We ran B3LYP-D4/C-PCM on the transition structure of aqueous Zr-O bond scission by water in the ZrF₃-OZr(OH)₃ cluster representing ZrO₂ (3 further explicit waters, in pure water, hydrolysis; at this point: Zr-O breaks) and found that its Zr-O distance (bond to the leaving group) is 3.239 Å and its magnitude of the imaginary frequency is 75 cm-1.